First-principles data

crystal & system & functional & remark & result \\
\hline
Pca2_1 HfO$_2$ (100) slab in vacuum (6 cation layers) & polar axis c, 1×2 cell, bare, doped with 1 Ce for Hf per 51 Å² cell, dopants in the second cation layer & r²SCAN on r²SCAN+rVV10 geometries & not checked against measurements & solution energy (taking up fluorite CeO2 and giving off monoclinic HfO2) 0.579 eV per Ce; change on doping in the vacuum-level step (face near the dopants minus far face) -0.11 eV \\
amorphous Al2O3 with 7.2 OH per nm² & F atom (bonded to Al of the surface) of reacted SF4 (split into F2OS (with O from the slab, with no bond to the surface), HF (with H from the slab, with no bond to the surface) and F (on Al)), coverage 0.90 per nm² & HSE06 ΔSCF on r²SCAN+rVV10 geometries & not checked against measurements; one small patch, and a learned potential made the glass; the surface is metastable, as it has a lower form; other products may be lower & core-level F 1s binding-energy shift (relative to F bonded to S in gaseous SF4, a mean over 4 such atoms) -3.95 eV \\